Simulation summary

SevenNet-l3i5+D3(BJ) (machine-learned potential) gives Y3InN4 in R-3m a volume of 14.1 Å3/atom.